DFT results

Task: estimate the hybrid DFT (HSE06) result for AgPa3N4S2 (R3m).
Answer: volume 17.0 Å³/atom

Task: estimate the r2SCAN, without spin-orbit coupling, averaged at 300 K result for ZnIn2As2Br2 (Pmn21).
Answer: average hole effective mass 0.88 m₀

Task: estimate the r2SCAN+rVV10 result for the (10-14) face of CoIr2SeS3 (R-3m).
Answer: surface formation energy 1.44 J/m2

Task: estimate the DFT (r2SCAN) result for CaMg5Ta2O2N6 (Imm2).
Answer: optical permittivity ε_opt 6.72, lowest optical phonon frequency ω_opt(Γ) 67 cm^-1, highest Γ-point phonon frequency including LO–TO splitting 809 cm^-1 and mean polar phonon frequency 75 cm^-1

Q: What does isotropic Eliashberg theory in r2SCAN give for Sc4SiTe3 (P2/c)?
A: The r2SCAN superconducting transition temperature from isotropic Eliashberg theory is 0.0 K.

Task: estimate the DFT (r2SCAN) result for CaGeSeO6 (P-6c2).
Answer: bulk modulus 129 GPa

Q: What does r2SCAN+rVV10 give for the (02-21) face of Sb2Te (P-3m1)?
A: The work function is 4.61 eV.

Q: What does r2SCAN+rVV10 give for BeSiSb2 (I-42d)?
A: The shear modulus G is 45 GPa and the E-modulus is 109 GPa.

Task: estimate the DD-r2SCANH with spin-orbit coupling result for γ-LaB3O6.
Answer: Eg^dir − Eg (DD-r2SCANH) 0.00 eV

Q: What does an index that was given by hand give for CaGeN2 (Pca21) (gap: HSE06, wavelength: 193, period: 100, width: 30, height: 150) (remark: with an index that was given by hand)?
A: The extinction ratio of the wire-grid polariser at a wavelength of 193 nm is 49.2 dB, the wire-grid polarizer transmittance at 193 nm is 28 %, the film refractive index at 193 nm is 2.24 and the film k at 193 nm is 1.14.

Q: What does DFT (r2SCAN) give for NaSrMgGaSe4 (I-4)?
A: The net magnetic moment μ is 0.00 μB per atom.

Task: estimate the HSEsol result for NaTiOF3 (P21/c).
Answer: calculated band gap Eg 4.44 eV